r²SCAN gives palladium in an interstitial position in ordered Hf0.5Zr0.5O2 in P21, No. 4 (alloy with ordered site occupancies) a Bader charge on Pd for defect charge state q = -3 of -0.95 e and a Bader charge on Pd for defect charge state q = -4 of -1.17 e. r²SCAN gives palladium in an interstitial position in CaF2 in Fm-3m, No. 225 (remark: this charge state isn't settled) a Bader charge on Pd for defect charge state q = +3 of 1.52 e.